DFT results

VNi7 [Fm-3m] | SOGGA | DOS near E_F (about ±0.4 eV): 1.419 states/eV per atom | spin polarization near the Fermi level: -17.06 % | maximum local spin moment: 0.490 Bohr magnetons